DFT results

crystal, symmetry, case, theory, remark, result
PdNiAuIn2, P3m1, "(11-20) surface, 6.5 Å film", DFT (r2SCAN), -, density of states within about 0.2 eV of the Fermi energy 0.505 states/eV per atom
Co2Pt, -, "(001) film, about 11 Å thick", hybrid DFT (HSE06), -, density of states within about 0.2 eV of the Fermi energy 0.314 states/eV per atom; highest spin moment of any atom 2.259 μB
Ni2RhBa2, R-3m, "(10-10)-oriented surface, 3.7 Å thin film", optB86b-vdW, doubtful: a label or description may not fit the structure that was computed, density of states within about 0.2 eV of the Fermi energy 1.234 states/eV per atom; electron spin polarization in an energy window around EF -16.06 %; highest spin moment of any atom 0.391 μB
Hf2TiSe6, P-31m, -, optB86b-vdW, -, density of states within about 0.2 eV of the Fermi energy 0.133 states/eV per atom
Cu3Ag2Co, P-3m1, -, hybrid DFT (HSE06), "doubtful: the cells may be in different spin or electronic states, so their differences needn't come from the stated change", density of states within about 0.2 eV of the Fermi energy 0.255 states/eV per atom; electron spin polarization in an energy window around EF -12.75 %; highest spin moment of any atom 1.898 μB
Zn5Mn2, -, "thin film exposing the (001) face, approximately 10 Å in thickness, {11-23}-oriented in the parent hexagonal frame, chromium in place of the outermost manganese", hybrid DFT (HSE06), -, density of states within about 0.2 eV of the Fermi energy 0.311 states/eV per atom; electron spin polarization in an energy window around EF -8.94 %; highest spin moment of any atom 4.134 μB
In4Ca9, I4/m, "(101)-oriented surface, 14.7 Å thin film", hybrid DFT (HSE06), -, density of states within about 0.2 eV of the Fermi energy 0.547 states/eV per atom
GaRh2YSi, P4/nmm, "(100)-oriented surface, 8.1 Å thin film", DFT (r2SCAN), doubtful, density of states within about 0.2 eV of the Fermi energy 0.495 states/eV per atom
BaAg3Sn, I4mm, "(100) surface, 9.9 Å film", mTASK, -, density of states within about 0.2 eV of the Fermi energy 0.470 states/eV per atom
Co2HfSc, P4/mmm, "(110)-oriented surface, 6.6 Å thin film", DFT (LDA), doubtful, density of states within about 0.2 eV of the Fermi energy 0.790 states/eV per atom
In2B2As3Sb, Cm, -, r2SCAN+SOC, -, density of states within about 0.2 eV of the Fermi energy 0.105 states/eV per atom
Ir3Sn4, R-3m, "(10-11) surface, 3.6 Å film", DFT (r2SCAN), -, density of states within about 0.2 eV of the Fermi energy 0.655 states/eV per atom
Y2Pt4InAl, P-3m1, -, DFT (r2SCAN), -, density of states within about 0.2 eV of the Fermi energy 0.506 states/eV per atom
Al4Ni2Co, C2/m, "(100)-oriented surface, 4.4 Å thin film", DFT-PBEsol, -, density of states within about 0.2 eV of the Fermi energy 0.460 states/eV per atom
Mo4W2Ta2Ti, C2/m, "(100)-oriented surface, 12.8 Å thin film", BEEF-vdW, -, density of states within about 0.2 eV of the Fermi energy 0.783 states/eV per atom
RuRh5Al6, Immm, "(001) surface, 12.6 Å film", r2SCAN+D3(BJ)-ATM, -, density of states within about 0.2 eV of the Fermi energy 0.330 states/eV per atom